Computed values

## YIn2GaN4 (space group Cm)
DFT (r2SCAN) results
formation energy: -0.56 eV per atom

## WMo2S6 (space group Cm), two-dimensional crystal, 1L
DFT-LDA results
remark: doubtful: it includes the strain energy of another functional's geometry
formation energy: -1.03 eV per atom

## SrZn4Cu (space group Cmmm)
DFT (r2SCAN) results
formation energy: -0.20 eV per atom

## NaMoSO (space group R3m)
DFT (PBEsol) results
formation energy: -1.18 eV per atom

## HfSnGe2O8 (space group I-4m2)
DFT (PBEsol) results
formation energy: -2.18 eV per atom

## Nb3CN2 (space group P6322)
DFT (PBE) results
formation energy: -0.96 eV per atom

## CIPSe (space group P-31c), two-dimensional crystal, 1L
PBE+D3(BJ) results
formation energy: -0.11 eV per atom

## scandium aluminate (space group R3c)
DFT (PBEsol) results
formation energy: -3.36 eV per atom

## Mn2FeCo5 (space group C2/m)
DFT (PBEsol) results
formation energy: 0.10 eV per atom

## PtNiGeSi (space group Pmc21)
DFT (PBEsol) results
formation energy: -0.55 eV per atom

## TaNbO5 (space group Pmn21)
RPBE results
formation energy: -2.73 eV per atom

## WMoO6 (space group Amm2), two-dimensional crystal, 1L
rev-vdW-DF2 results
formation energy: -2.11 eV per atom

## Bi2FeRuO6 (space group R3)
DFT (r2SCAN) results
remark: doubtful: it includes the strain energy of another functional's geometry
formation energy: -1.27 eV per atom

## GeBi2S2Te2 (space group R-3m)
MACE-MPA-0 (machine-learned potential) results
formation energy: 0.00 eV per atom

## HfGeSi4N8 (space group I-4)
DFT (PBE) results
formation energy: -0.98 eV per atom

## In2PSb (space group R-3m)
DFT (PBEsol) results
remark: doubtful: it includes the strain energy of another functional's geometry
formation energy: 0.00 eV per atom

## zinc metastannate (space group C2/m)
DFT (PBE) results
formation energy: -1.52 eV per atom

## Cd2AsBr (space group P3m1)
DFT (PBE) results
formation energy: -0.37 eV per atom

## Cs2Ga2TeS3 (space group P1)
PET-OMat-S+D3(BJ) (machine-learned potential) results
formation energy: -1.04 eV per atom

## In8N2SbPAs4 (space group P1)
DFT (PBE) results
remark: doubtful: it includes the strain energy of another functional's geometry
formation energy: 0.03 eV per atom

## ZrTiSi4 (space group F222)
DFT (PBE) results
formation energy: -0.53 eV per atom

## HfZrTa2Se8, sheet
PET-MAD-S 1.6 (machine-learned potential) results
formation energy: -1.19 eV per atom

## CsCl-type potassium chloride
PBE+D4 results
formation energy: -2.05 eV per atom
experimental value: KCl (cubic, Fm-3m): formation enthalpy -436.7 kJ/mol

## FeW7Ni2 (space group Amm2)
DFT (PBEsol) results
formation energy: 0.11 eV per atom

## SnSiC2 (space group P63mc)
DFT (PBE) results
formation energy: 0.41 eV per atom

## indium vanadate (space group Cmcm)
revPBE results
formation energy: -2.05 eV per atom

## Ba4ZrO6 (space group R-3c)
PW91 results
remark: doubtful: it includes the strain energy of another functional's geometry
formation energy: -2.95 eV per atom

## Bi2Sb2Te5Se (space group Cm)
DFT (PBE) results
formation energy: -0.20 eV per atom

## In4AlSb5 (space group R3m)
DFT (PBEsol) results
formation energy: -0.07 eV per atom

## TaNb2CN2 (space group Immm)
PET-OMat-S (machine-learned potential) results
formation energy: -0.84 eV per atom

## HfZr2N3 (space group C2/m)
PET-MAD-S 1.6 (machine-learned potential) results
formation energy: -1.96 eV per atom

## Li2MgTl (space group Fm-3m)
optB86b-vdW results
remark: doubtful: it includes the strain energy of another functional's geometry
formation energy: -0.20 eV per atom